a-HfO2 functionalized with OH at 6.7 groups/nm², surface Hf atom (bonded to 6 O, and to O of the adsorbate; 3.3 Å below the adsorbate-free surface's top heavy atom) beside intact adsorbed Co(CO)3(NO), 0.84 nm⁻² coverage by HSE06 ΔSCF on r2SCAN+rVV10 geometries (remark: its lab check passed, but had no case like this; one small patch, and a learned potential made the glass; less sure, as electrons probably drifted into a level that the hole pulls down; less sure for a transition metal in a compound) -> Hf 4f7/2 relative binding energy (substrate line set to zero) 0.33 eV